Simulation summary

Crystal, Case, Functional, F–P bond length [Å]
gaseous tetrakis(trifluorophosphine)nickel (Ni(PF3)4), "F atom (bonded to P; one of 12 alike), one molecule in free space", r2SCAN+rVV10, 1.56